First-principles data

Calculations on the Ge_{Si}-Zr_{Si} associate in α-quartz SiO2 in P3221, trigonal (total magnetic moment 0 μB for q = 0 and 1 μB for q = -1) with DFT-r2SCAN (remark: the same atoms are lower as another defect; the pair isn't bound at some charges; from an extrapolated curve; such values missed their lab check) yield an E_rel (q = -1, from the q = 0 geometry) of 2.75 eV.
With transition-state theory on r²SCAN+rVV10, we obtain for a single Zr adatom at a densely packed step edge of W(110) (remark: this method missed its lab check on barriers; the slab's magnetism may be an artefact; the prefactor is assumed, and may be tenfold off) a rate constant k(25 °C) per path for descent of the step by the exchange mechanism of 6.4e-19 s⁻¹, a rate constant k(100 °C) per path for descent of the step by the exchange mechanism of 8.6e-13 s⁻¹, a rate constant k(250 °C) per path for descent of the step by the exchange mechanism of 8.2e-06 s⁻¹ and a rate constant k(400 °C) per path for descent of the step by the exchange mechanism of 0.061 s⁻¹.
With HISS + transition-state theory with r²SCAN prefactors, we obtain for Cl on O's site in amorphous In-Ga-Zn oxide (In:Ga:Zn = 1:2:1) (mean over sites) (remark: a learned potential made the glass; not checked against measurements; a lower hop is often missed; one hop doesn't show how mobile it is) a log10(rate/s⁻¹) of the lowest-barrier Cl hop to a new site, q = +1, T = 100 °C of -17.7, a log10(rate/s⁻¹) of the lowest-barrier Cl hop to a new site, q = +1, T = 250 °C of -9.0 and a log10(rate/s⁻¹) of the lowest-barrier Cl hop to a new site, q = +1, T = 400 °C of -4.2.
Calculations on an In atom (with a share of the trapped electrons; neighbours O at 2.14, 2.24, 2.24, 2.32 and 2.35 Å; nearest metal In at 2.93 Å; 2.67 Å from the defect) at interstitial H (charge -1; as a hydroxyl; nearest metals In at 2.5 Å, In at 2.7 Å, In at 2.8 Å, Ga at 2.8 Å and Ga at 2.9 Å) in amorphous In-Ga-Zn-O (In:Ga:Zn = 10:1:1) with HSE06 on r²SCAN geometries (remark: such values missed their lab check, which had only other elements; a learned potential made the glass; it may ionize in a larger cell; metals trap two of the electrons, and in HSE06 such forms are almost never as stable as charge +1) yield a quadrupole coupling constant C_Q of ¹¹⁵In of -199 MHz and an asymmetry parameter of the nuclear quadrupole interaction of 0.54.
Calculations on a Hf atom (bonded to 5 O at 2.01 to 2.19 Å and 1 F at 2.11 Å; bonded to the added F; 5.7 Å into the amorphous HfO2 from the other interface) at an O vacancy with added F (charge +1; 5.5 Å into the amorphous HfO2 from the interface) in a stack of amorphous In2O3 capped with amorphous HfO2 with r²SCAN ΔSCF on HSE06 geometries (remark: atoms' shifts narrowly missed their lab check; one small model of the interface; the frozen core made Hf's shifts 21% too large in test molecules) yield a Hf 4f core-electron binding energy shift (ΔCEBE), zeroed at the interior average of the amorphous HfO2 film without the defect of 0.49 eV.
Calculations on the protonolysis channel of the gas-phase RhF6 + HN(CH3)2 reaction leading to Rh(N(CH3)2)F5 + HF with transition-state theory with Eckart tunneling on ωB97M-V//ωB97X-D3(BJ) (remark: this method missed its lab check on rates; in ωB97M-V at 300 °C it's limited by collisions, so only an upper bound; needs a change of spin, so may be far slower; overstated, as the saddle lies below the reactants) yield a log10 k at 100 °C (quartet path, high-pressure limit, k in cm³ molecule⁻¹ s⁻¹) of -9.4, a log10 k at 200 °C (quartet path, high-pressure limit, k in cm³ molecule⁻¹ s⁻¹) of -9.4, a log10 k at 300 °C (quartet path, high-pressure limit, k in cm³ molecule⁻¹ s⁻¹) of -9.3 and a log10 k at 400 °C (quartet path, high-pressure limit, k in cm³ molecule⁻¹ s⁻¹) of -9.3.
Calculations on the reaction MoH2(EtCp)2* + O* → MoH2(cyclo[C(CHCH3)CHCHCHCH])(EtCp)* + OH* on Mo(110) precovered with 9.1 O per nm² (cell cross-section 1.75 nm^2) with RPBE//rev-vdW-DF2 (remark: an adsorbate's ring lies on the surface, and has nearly left its metal; a lower minimum lies just before the saddle) yield an activation energy relative to the separately adsorbed reactants of 1.66 eV.
Calculations on TiSi2(C54)(001), rearranged from the bare surface, at 7.7 adsorbed I per nm² (1.57 nm^2 surface supercell) with r²SCAN+rVV10 (remark: a rebuilt layer, which a real surface needn't reach; from a provisional projection) yield a mean I-Ti ICOHP for added I bonded to 1 Ti of -2.95 eV and an avg. I-Ti bond order from ICOBI, added I on 1 Ti of 0.73.
With r²SCAN+rVV10, we obtain for a surface Hf atom (bonded to 5 O and 2 F, and to O of the adsorbate; 1.3 Å below the adsorbate-free surface's top heavy atom) beside intact adsorbed H2O2 on fluorinated monoclinic HfO2(001), with 7.6 bridging F per nm² (coverage 0.95 per nm²) (remark: one of several forms of this termination; the surface is metastable, as it has a lower form) a shortest Hf–O bond length of 2.00 angstrom, a longest Hf–O bond of 2.34 angstrom, a shortest Hf–F bond length of 2.12 angstrom, a longest Hf–F bond of 2.13 angstrom and a surface–adsorbate Hf–O bond length of 2.65 angstrom.
Calculations on H abstraction from CH3CH2OH* forming CH2CH2OH* and H* on Ru(0001) functionalized with 2.5 acac per nm² (1.59 nm² cell, acac: acetylacetonate) with RPBE//rev-vdW-DF2 (remark: the clean surface's cell may differ in width) yield a change in transition-state energy from the clean surface, with both energies relative to the gas of 0.43 eV.
Calculations on the reaction SiH(CH3)3* → Si(CH3)3* + H* on Ir(111) precovered with 3.1 acac per nm² (1.61 nm² cell, acac: acetylacetonate) with optB88-vdW//rev-vdW-DF2 (remark: the same calculation in rev-vdW-DF2 missed its lab check on clean surfaces' barriers; the layer has a lower arrangement that the search missed; the barrier may be too high, as the path starts above the reactants' lowest state; the layer rearranges into a higher form than its reference, and a lower one may exist; the search may have missed a lower arrangement of the layer; the clean surface's value is doubtful; the clean surface's cell may differ in width) yield a change in transition-state energy from the clean surface, with both energies relative to the gas of 1.14 eV.
Calculations on an O atom (bonded to 3 In; 2.59 Å from the defect) at an O vacancy holding two H (charge 0; as two H on metals; the missing O was bonded to 4 In; nearest metals In at 1.7 Å, In at 2.4 Å, In at 2.4 Å, In at 2.8 Å and Zn at 3.7 Å) in amorphous In-Zn oxide (In:Zn = 2:1) with DFT-r2SCAN (remark: such values missed their lab check; a learned potential made the glass; includes a lasting rearrangement of the glass) yield a ¹⁷O NMR quadrupolar coupling parameter C_Q of 4.38 MHz and an asymmetry parameter of the nuclear quadrupole interaction of 0.14.
Calculations on the solution-phase reaction HCl + Ge(OH)2(GeH3)(OGeH3) → GeH3(OH) + GeCl(OH)2(GeH3) (solvent: water) (pure water as a continuum only, non-dissociated solutes at 1 mol/L) with ωB97M-V/SMD//B3LYP-D4 (remark: checked against only a few measurements) yield a Gibbs free energy of reaction at 25 °C of -40.4 kJ/mol and an electronic energy change of the reaction of -41.4 kJ/mol.
Calculations on the gas-phase addition Mo((CH3)3CN)2(N(CH3)2)2 + BH3 → MoH(BH2NC(CH3)3)((CH3)3CN)(N(CH3)2)2 with ωB97X-D3(BJ) yield a net charge on the Mo atom in reactant 1 by Hirshfeld partitioning of 0.76 e, a reacting B-H bond distance in reactant 2 of 1.20 angstrom, a MBO(B–H) for the reacting bond in the second reactant of 0.98 and a net atomic charge of B in the second reactant from Hirshfeld analysis of 0.18 e.
With optB86b-vdW on r²SCAN geometries, we obtain for dissolved Sn in TiC in Fm-3m, cubic (chemical potentials bounded by the elemental phases or spontaneous vacancy formation, competing compounds not considered) (remark: the same calculation in r2SCAN missed its lab check) an equilibrium activation energy Q for diffusion via C vacancies in the Ti-rich limit, measured from its lowest-energy site of 2.88 eV and a C-rich equilibrium activation enthalpy of diffusion via V_C, with its most stable site as the zero of energy of 5.47 eV.
Calculations on H in place of one Pd atom 2.3 Å below the Pd(111) surface (H sits at the side of the vacancy, whose formation is included) with RPBE on rescaled rev-vdW-DF2 geometries (remark: the same calculation in rev-vdW-DF2 missed its lab check on pure metals) yield an E_subst(H_Pd) relative to ½ H2(g) and Pd(s) of 0.74 eV and a segregation energy relative to the equivalent site 4.5 Å below the surface (negative if this site is favored) of -0.14 eV.
Calculations on a Ti atom (bonded to 3 N at 2.03 to 2.08 Å, 1 O at 2.37 Å and 1 Si at 2.54 Å; bonded to the added Si; in the electrode's outer plane that the polarization points towards) at Si on Hf's site (2.0 Å into the orthorhombic Hf0.5Zr0.5O2 from the electrode's outer plane that the polarization points towards) in a stack of orthorhombic Hf0.5Zr0.5O2 capacitor with TiN(111) electrodes and an excess of 5.6 oxygen atoms per nm² with PBEsol ΔSCF on r²SCAN geometries (remark: atoms' shifts narrowly missed their lab check; one small model of the interface; the oxide has a head-to-head domain wall; includes a wider rearrangement of the stack; atoms move off their sites) yield a Ti 2p3/2 BE (vs. EF, calibrated to one measured line) of 454.84 eV, a Ti 2p core-level shift relative to the mean binding energy inside the defect-free electrode of -0.76 eV, an initial-state part of ΔEB(Ti 2p) w.r.t. the mean EB of interior electrode sites with the defect absent of -0.73 eV and a final-state (FS) part of the titanium 2p photoemission shift from the average line inside the electrode before the defect is introduced of -0.03 eV.
Calculations on dissolved W in NbSi2 in P6222 (rich limits set by the pure elements or spontaneous vacancies, ignoring other compounds) with PBEsol on r²SCAN geometries (remark: not checked against measurements) yield an equilibrium activation energy for diffusion by the interstitial mechanism, relative to its most stable site (Nb-rich limit) of 5.27 eV and an equilibrium activation energy for diffusion by the interstitial mechanism, relative to its most stable site (Si-rich limit) of 7.24 eV.
Calculations on a substitutional carbon defect (C_Si) near the SiO2-on-SiC interface (4H polytype, (1-100) plane) (in 4H-SiC at 1.3 Å from interface 2, a (3C, 1O)-coordinated site) with DFT-HSE06 (remark: one site in one model; one charge is only metastable; this method missed its lab check) yield an Et − Ev (-1/-2), 4H-SiC of 3.45 eV, an E_CBM − ε(-1/-2) in 4H-SiC of -0.32 eV, an ε(-1/-2) − E_VBM, a-SiO2 of 5.95 eV and a (-1/-2) charge transition level below the CBM of amorphous SiO2 of 1.53 eV.
With harmonic transition-state theory on RPBE//rev-vdW-DF2, we obtain for the decomposition of SiCl2* to SiCl* + Cl* over Co/Si-terminated CoSi(100) in the presence of preadsorbed atomic oxygen (10.2 atoms/nm²) (cell cross-section 1.17 nm^2) (remark: the saddle has no imaginary mode on a rigid slab; the surface itself rearranges; counts from the reactant's rearranged layer; may include a further rebuilding of the surface; any barrier to entering the layer is left out) a log10 of the probability of reaction per impinging gas molecule at 300 °C, provided the layer does not block it of 0.0.
With rev-vdW-DF2, we obtain for the band of the antisymmetric deformation of GeH3 bonded to Ge (2 modes per cell) at the reacting site after the step Ge2H6(g) → Ge2H5* + H* (at the two atoms of one dimer (bare Si and bare Ge)) on otherwise H-covered Si(001)-2×1 (2.4 nm² cell) (remark: not checked against measurements; the product may have lower forms) an absolute IR intensity A per cell (E-field perpendicular to the surface) of 14 km/mol.
With ωB97M-V/SMD//B3LYP-D4, we obtain for the first transition state in aqueous cleavage of the Si-N bond of Si(NH2)2(OH)-NHSiH3 (cluster model of silicon nitride) by F⁻ (4 further explicit waters, etchant at 1 mol/L, associative path; at this point: Si-F forms) a Wiberg bond index of the Si–N bond to the leaving group of 0.75, an IAO atomic charge at the Si centre of 1.79 e, a q_IAO(leaving N) of -1.19 e and a bond order (Wiberg) of the nascent Si–F bond of 0.14.
With binary-encounter-Bethe (BEB) theory on G0W0 levels//ωB97X-D3(BJ), we obtain for gaseous TaCpCl4 (name: tetrachloro(cyclopentadienyl)tantalum) (remark: not checked against measurements) a σ_ion (total, electron impact, 12 eV) of 1.20 Å², a σ_ion (total, electron impact, 15 eV) of 5.13 Å², a σ_ion (total, electron impact, 20 eV) of 12.2 Å², a σ_ion (total, electron impact, 30 eV) of 21.7 Å², a σ_ion (total, electron impact, 50 eV) of 28.9 Å² and a σ_ion (total, electron impact, 70 eV) of 30.1 Å².
With DFT-HSE06, we obtain for vanadium (V, which isn't a vacancy) on Ga's site in α-Ga2O3 in R-3c (remark: this method missed its lab check) a most positive stable charge of 2 e.